amorphous SiO2 with 4.1×10¹⁴ OH/cm², reaction O-H* + Ru(dmbd)(CO)3 → O-Ru(CO)3(dmbd·H)* (Ru(dmbd)(CO)3 = tricarbonyl(2,3-dimethylbutadiene)ruthenium) at a full inhibitor layer of bis(dimethylamino)dimethylsilane (bound by SiMe2(NMe2)2 + H* → SiC4H12N* + C2H7N; 2.1 per nm²), at a gas pressure of 10 Pa, in a 1.45 nm² simulation cell
functional: transition-state theory on rev-vdW-DF2//r²SCAN+rVV10
remark: not checked against measurements; one patch of a glass that a learned potential made; the slab has a lower form; with estimated vibrations
log10 of the surface reaction rate constant relative to the adsorbed state, k in s⁻¹, T = 250 °C: -16.0